DFT results

When CS2 (Cmce) at ambient pressure is measured, the density is 1.554 g/cm³. According to r2SCAN+D3(BJ), CS2 (space group #205) (P = 1.5 GPa) has a calculated density of 1.828 g/cm3, a nearest-neighbor distance averaged over all atoms of 1.549 Å and a closest interatomic contact involving carbon of 1.549 Å.